Simulation summary

Crystal & Space group & System & lab value & Functional & Remark & Result \\
\hline
In$_3$Cu$_5$O$_4$ & C2, #5 & - & - & DFT (PBEsol) & - & V/N 16.1 Å^3/atom \\
HfB$_2$ & P6/mmm, #191 & on the lattice of TaB2 & unstrained HfB2 (P6/mmm): band gap 0 eV (a metal, no gap) & DFT (PBE) & - & computed band gap 0.00 eV \\
Sn$_2$GeSiS$_8$ & Pmmm, #47 & - & - & SevenNet-0 (machine-learned potential) & doubtful: it relaxed to a cell whose proportions differ from the given one's by over 8% & lowest zone-center optical phonon frequency (negative if imaginary) -247.7 cm-1 \\
ordered EuS$_{0.5}$Te$_{0.5}$ & P4/mmm, #123 & - & - & DFT (PBE) & - & second-order elastic constant C$_{33}$ 104.6 GPa; second-order elastic constant C$_{44}$ 19.56 GPa; maximum local spin moment 6.809 μ_B; Hill-averaged Poisson ratio 0.210; longitudinal sound speed in the polycrystalline material 3.517 km s⁻¹; transverse sound velocity v$_t$ of the polycrystalline aggregate 2.130 km s⁻¹ \\
Mn2PCl & R-3m & - & - & DFT (PBE) & - & lattice constant a 3.704 angstrom; lattice constant c 18.03 angstrom; mass per unit volume 4.099 g cm⁻³; mean NN distance 2.513 angstrom; shortest center-to-vertex distance in the P coordination polyhedron 2.388 angstrom; largest P–ligand distance in the first coordination shell 2.388 angstrom \\
MoCr2Si6 & C222 & -1.6% biaxial strain in the (001) plane & - & PET-OMAD-S+D3(BJ) (machine-learned potential) & - & strain energy 8.874 meV atom⁻¹; average in-plane stress (tensile positive) -7.841 GPa \\
Zr$_3$InN$_4$ & Pm$\bar{3}$m, #221 & - & - & SCAN & doubtful: it includes the strain energy of another functional's geometry & E$_{form}$ -1.36 eV per atom \\
karrooite (MgTi$_2$O$_5$) & Cmcm, #63 & +1% biaxial strain in the (001) plane & - & GFN1-xTB (tight binding) & - & strain energy 1.658 meV atom⁻¹; average in-plane stress (tensile positive) 2.630 GPa \\
Gd2IrGa3 & P63/mmc & - & - & PBE+U & - & lattice constant a 5.571 angstrom; lattice constant c 8.653 angstrom \\
TiPtSe$_4$ & P2/m, #10 & at 4 GPa & - & r²SCAN+D3(BJ) & doubtful & density of states N(E) averaged over approximately E$_F$ ± 0.2 eV 0.146 states/eV per atom \\
ordered Zr$_{0.5}$Ti$_{0.5}$Ge & P$\bar{6}$m2, #187 & - & - & PET-OMAD-S (machine-learned potential) & - & V/N 18.4 Å^3/atom \\
Hf$_2$CN & R$\bar{3}$m, #166 & -3% biaxial strain in the (0001) plane & - & DFT (PBEsol) & - & lattice constant a 3.122 angstrom; lattice constant c 16.07 angstrom; mass per unit volume 14.06 g cm⁻³; mean NN distance 2.240 angstrom; shortest center-to-vertex distance in the N coordination polyhedron 2.257 angstrom; largest N–ligand distance in the first coordination shell 2.257 angstrom \\